{"formula": "AuCu2Zn", "sg": "Pmm2", "case": "Ag substituting for Zn, 1 in 8", "xc": "vdW-DF2", "remark": "doubtful: it includes the strain energy of another functional's geometry", "substitution energy E_sub [eV]": 0.29}
{"formula": "Ag2GeS3", "sg": "P21/c", "case": "(001)-oriented surface, 11.7 Å thick film", "xc": "r²SCAN", "surface energy γ [J m⁻²]": 0.18}
{"formula": "Sc3NbO", "sg": "R-3m", "case": "substitutional Bi on the Nb site, 1 in every 7 substituted", "xc": "HSE", "density of states N(E) averaged over approximately EF ± 0.4 eV [states/eV per atom]": 0.599}
{"formula": "Ca3LaGe2", "sg": "Pmc21", "case": "(110) surface, 8.5 Å film", "xc": "GGA-PBEsol", "CBM depth below vacuum [eV]": 3.23}
{"formula": "CsCl-type VRu", "case": "substitutional Pb on the Ru site, 1 in every 16 substituted", "xc": "r²SCAN", "substitution energy E_sub [eV]": 3.16}
{"formula": "Sc2RhPd", "sg": "Immm", "xc": "GGA-PBEsol", "volume per atom [A^3/atom]": 16.8}
{"formula": "Sc6Ga2O", "sg": "Fm-3m", "case": "neutral O vacancy, 36-atom cell, chemical potentials of the pure elements", "xc": "mBEEF", "remark": "doubtful: it includes the strain energy of another functional's geometry", "ΔEf [eV]": 6.25}
{"formula": "ordered Zr0.5Ti0.5I2", "case": "neutral I vacancy (site 2 of 4) in a sheet, 36-atom cell, chemical potentials of the pure elements", "xc": "PET-OMat-S+D3(BJ) (machine-learned potential)", "ΔEf [eV]": 3.40}
{"formula": "Sn6SiO8", "sg": "F-43m", "case": "substitutional vanadium on the Si site, 1 in every 4 substituted", "xc": "GGA-PBEsol", "remark": "doubtful", "substitution energy E_sub [eV]": 1.73}
{"formula": "YNi2In", "sg": "P63/mmc", "case": "(10-10)-oriented surface, 7.5 Å thick film", "xc": "GGA-PBEsol", "surface energy γ [J m⁻²]": 1.72}
{"formula": "In2AlP3", "sg": "C222", "case": "neutral native Al interstitial, 24-atom supercell", "xc": "r²SCAN", "calculated max. energy gap near EF [eV]": 0.540, "calculated HOMO-LUMO energy gap ΔEHL [eV]": 0.000}
{"formula": "Zr5TaRu8Ga2", "sg": "P2/m", "xc": "HSE", "calculated energy gap [eV]": 0.00}
{"formula": "hexagonal zinc metatitanate", "case": "substitutional Pd on the Ti site, 1 in every 8 substituted", "xc": "HSE", "a [angstrom]": 5.074, "unit cell dimension c [angstrom]": 13.93, "mean dopant–neighbour distance over the 6 closest atoms [angstrom]": 1.993, "change in average atomic volume [%]": 0.367}
{"formula": "GaAlPSb", "sg": "Cm", "case": "(010)-oriented surface, 4.1 Å thick film", "xc": "HISS", "VBM depth below vacuum [eV]": 6.03}
{"formula": "Sr2Au3Bi", "sg": "Fmmm", "case": "neutral native Au interstitial, 36-atom cell, chemical potentials of the pure elements", "xc": "SevenNet-0 (machine-learned potential)", "ΔEf [eV]": 0.58}
{"formula": "indium gallium zinc oxide (InGaZnO4)", "sg": "R3m", "case": "substitutional Na on the In site, 1 in every 7 substituted", "xc": "DSH", "calculated max. energy gap near EF [eV]": 2.362, "calculated HOMO-LUMO energy gap ΔEHL [eV]": 1.154, "net μ_spin per cell [μ_B]": 2, "maximum atom-resolved spin moment [μ_B]": 0.574, "observed": "undoped InGaZnO4 (R-3m): band gap 3.5 eV (single crystal)"}
{"formula": "Ba2RhNi", "sg": "R3m", "case": "(11-20) surface, 4.2 Å film", "xc": "PBEsol+DMFT", "highest long-lived on-site d-electron moment in the paramagnetic (PM) phase [μ_B]": 0.686, "largest instantaneous d-shell moment m_inst [μ_B]": 1.026, "quasiparticle mass renormalisation": 2.324}
{"formula": "BaO", "sg": "P63/mmc", "case": "(10-10) surface, 11.7 Å film", "xc": "HSE", "VBM depth below vacuum [eV]": 3.50, "observed": "BaO (Fm-3m): ionisation energy 5 eV (photoemission threshold)"}
{"formula": "CaGaI3", "sg": "C2/m", "case": "(110) surface, 6.5 Å film", "xc": "HSEsol", "calculated Eg^dir [eV]": 3.892}
{"formula": "Ti4Cu3Al", "sg": "P4mm", "case": "substitutional Nb on the Ti site (site 2 of 4), 1 in every 16 substituted", "xc": "HSE", "substitution energy E_sub [eV]": 0.44}
{"formula": "MoCuAl4", "sg": "P4/mmm", "xc": "vdW-DF3-opt2", "density of states N(E) averaged over approximately EF ± 0.4 eV [states/eV per atom]": 0.508}
{"formula": "Mo3Ga3B", "sg": "Imm2", "xc": "optPBE-vdW", "calculated energy gap [eV]": 0.00}
{"formula": "Hf3PtCu2Zn3", "sg": "P-62m", "case": "(10-10)-oriented surface, 17.7 Å thick film", "xc": "PET-MAD-S 1.6 (machine-learned potential)", "surface energy γ [J m⁻²]": 2.26}
{"formula": "CrMnSb2O8", "sg": "Cmmm", "case": "(010)-oriented surface, 9.9 Å thick film", "xc": "r²SCAN", "remark": "not the ground state", "average nearest-neighbor distance [angstrom]": 1.956, "z_max − z_min of the slab's atomic positions [angstrom]": 9.383, "minimum interatomic distance [angstrom]": 1.929}